DFT results

According to PBEsol ΔSCF on r2SCAN+rVV10 geometries, an N atom (bonded to 2 C and Hf) of intact adsorbed Hf(NMe2)4 on amorphous InGaZnO4 with 6.9 OH groups/nm² (adsorbed at an areal density of 0.86/nm²) (remark: not checked against measurements; one small patch, and a learned potential made the glass; the surface is metastable, as it has a lower form) has a N 1s binding energy shift relative to N bonded to 2 C and one Hf in gas-phase TDMAH of -0.64 eV.
At the RPBE on r2SCAN+rVV10 geometries level, single Re atom on freestanding h-BN monolayer with a 21.8° tilt grain boundary of pentagon-heptagon (5-7) pairs containing B-B bonds (remark: not checked against measurements; assumes that the spin changes freely) shows a penetration barrier from above, relative to the landing site of 1.86 eV and a through-sheet diffusion barrier from below, starting at the landing site of 1.50 eV.
At the r2SCAN+rVV10 level, a surface Co atom (bonded to 7 Si, and to S of the adsorbate; 0.3 Å below the adsorbate-free surface's top heavy atom) beside intact adsorbed H2S on bare CoSi2(111), ending in a Si-Co-Si trilayer (coverage 0.91 per nm²) (remark: at best metastable, as a reacted form is lower) shows a smallest bonded Co–Si distance of 2.30 angstrom, a length of the longest cobalt–silicon bond of 2.51 angstrom and a distance from surface Co to the bonded S atom of the adsorbate of 2.24 angstrom.
According to transition-state theory on r2SCAN+rVV10 (no better than guessing on published processes), the initial uptake of tricarbonyl(trimethylenemethane)ruthenium after the inhibitor acetylacetone (enol) (100 Pa; a full layer wherever it stays) on bare Ru(0001) versus amorphous HfO2 with 6.7 OH per nm² (precursor at 10 Pa) (remark: this method missed its lab check on sticking probabilities; first steps on ideal surfaces, not a film's selectivity; one patch of a glass that a learned potential made; this approach missed its lab check on selectivity; uptake on Ru(0001) is rough) has a log10(R_Ru(0001)/R_HfO2) for uptake at 150 °C of 19.1, a log10(R_Ru(0001)/R_HfO2) for uptake at 250 °C of 15.4 and a log10(R_Ru(0001)/R_HfO2) for uptake at 350 °C of 12.9.